r2SCAN+rVV10 gives Hf3ZrTi2N4 in Cm (remark: doubtful: it includes the strain energy of another functional's geometry) an enthalpy of mixing ΔH_mix from the C2/m end members Zr2TiN2 and Hf2TiN2 of -0.477 meV atom⁻¹.